Calculated properties

Within r²SCAN, Mn₂RaP₂ (I4/mmm) is found to have a Mn-projected spin moment magnitude from a calculation with spin-orbit coupling of 3.75 μB.